Simulation summary

EuMgAl₃ [F222] by optB86b-vdW+U => net moment 1.41 μB/atom
Rb2CoF4 [I4/mmm], (001) surface, 6.8 Å film by DFT (PBEsol) => net moment 0.43 μB/atom
FeIr₂ [P3̄m1], (112̄0)-oriented surface, 4.0 Å slab by HSE06 hybrid DFT => net moment 0.97 μB/atom
RuNi5 [Pmmn] by r2SCAN meta-GGA => net moment 0.94 μB/atom
YbVO3 [Pnma] by r2SCAN meta-GGA (remark: 4f moments left out) => net moment 0.20 μB/atom
Co₃Ni₃Cu [P6₃/m] by DFT (PBEsol) => net moment 0.98 μB/atom
BaFeRhAs₂ [I4̄m2], (100)-oriented surface, 6.0 Å slab by WC => net moment 0.41 μB/atom
RhNi₃ [Pm3̄m] by r2SCAN meta-GGA => net moment 0.85 μB/atom